First-principles data

rhombohedral TiMo3 (R-3m, no. 166) by DFT (PBEsol) → lowest ω_opt(Γ) (< 0 if imaginary) 183.6 cm-1
orthorhombic AlSb (Pmmn, no. 59), +0.8% biaxial strain parallel to (100) by DFT (PBEsol) → lowest ω_opt(Γ) (< 0 if imaginary) 17.68 cm-1
hexagonal GaAlN2 (P-6m2, no. 187) by DFT (r2SCAN) → lowest ω_opt(Γ) (< 0 if imaginary) -303.8 cm-1
rhombohedral In3GaSb4 (R3m, no. 160) by DFT (PBEsol) → lowest ω_opt(Γ) (< 0 if imaginary) 28.08 cm-1
tetragonal SrCaHf2O6 (P4/mmm, no. 123) by DFT (PBE) → lowest ω_opt(Γ) (< 0 if imaginary) -190.1 cm-1
trigonal Li2Pb2Mg2O5 (P-3m1, no. 164) by DFT (PBE) → lowest ω_opt(Γ) (< 0 if imaginary) 35.89 cm-1
TaS2, two-dimensional crystal by DFT (LDA) → lowest ω_opt(Γ) (< 0 if imaginary) 228.8 cm-1
tetragonal BaTiO3 (P4mm), +2% biaxial strain in the (110) plane by DFT (PBE) → lowest ω_opt(Γ) (< 0 if imaginary) -168.1 cm-1
rhombohedral SiGe (R3m, no. 160), +0.8% biaxial strain parallel to (0001) by GFN1-xTB (tight binding) → lowest ω_opt(Γ) (< 0 if imaginary) 72.59 cm-1
hexagonal PdRuGe (P6_3/mmc, no. 194) by MACE-MPA-0 (machine-learned potential) → lowest ω_opt(Γ) (< 0 if imaginary) 69.32 cm-1
dhcp Al (P6_3/mmc, no. 194), +2% biaxial strain parallel to (0001) by DFT (r2SCAN) → lowest ω_opt(Γ) (< 0 if imaginary) 100.4 cm-1
β-InSe (P63/mmc), -0.8% biaxial strain in the (0001) plane by PBE+D3 → lowest ω_opt(Γ) (< 0 if imaginary) 19.88 cm-1
WC-type MoN, +2.4% biaxial strain parallel to (0001) by DFT (PBEsol) → lowest ω_opt(Γ) (< 0 if imaginary) 463.3 cm-1
CdZnW2O8 (P2) by CHGNet 0.3.0 (machine-learned potential) → lowest ω_opt(Γ) (< 0 if imaginary) 66.05 cm-1
orthorhombic BaI2 (Pnma, no. 62), +4.5% biaxial strain parallel to (001) by DFT (PBEsol) → lowest ω_opt(Γ) (< 0 if imaginary) 20.86 cm-1
MgZnO2 (R3m), +2.4% uniaxial strain along [11-20], other dimensions held by DFT (PBE) → lowest ω_opt(Γ) (< 0 if imaginary) 123.3 cm-1, average high-frequency dielectric constant 3.884
trigonal Se (P3_121, no. 152), (0001) plane strained biaxially by +2.4%, remaining dimensions unchanged by revPBE+D3(BJ) → lowest ω_opt(Γ) (< 0 if imaginary) 126.8 cm-1
In4GaAlN6 (P3m1) by PET-MAD-S 1.6 (machine-learned potential) → lowest ω_opt(Γ) (< 0 if imaginary) 53.28 cm-1
magnesite (MgCO3) by DFT (LDA) (remark: doubtful) → lowest ω_opt(Γ) (< 0 if imaginary) 222.8 cm-1
WV6N7 (R-3) by PET-OMat-S (machine-learned potential) → lowest ω_opt(Γ) (< 0 if imaginary) -105.1 cm-1
orthorhombic SbTaO4 (Pmn2_1, no. 31) by DFT (PBEsol) → lowest ω_opt(Γ) (< 0 if imaginary) 33.64 cm-1, average high-frequency dielectric constant 6.100, mean long-wavelength refractive index 2.470; vs experiment: SbTaO4 (stibiotantalite, Pna21): refractive index 2.404 (at 589 nm, middle principal value, natural mineral)
GaAs, -3% biaxial strain parallel to (001) by bond-order (force field) → lowest ω_opt(Γ) (< 0 if imaginary) 313.8 cm-1
monoclinic RbO3Cl (P2_1/m, no. 11) by DFT (PBEsol) → lowest ω_opt(Γ) (< 0 if imaginary) 39.69 cm-1, average high-frequency dielectric constant 2.284, mean long-wavelength refractive index 1.511; vs experiment: RbO3Cl (R3m): refractive index 1.572 (at 589 nm, in the basal plane)
VTe2, two-dimensional crystal by DFT (r2SCAN) → lowest ω_opt(Γ) (< 0 if imaginary) 88.32 cm-1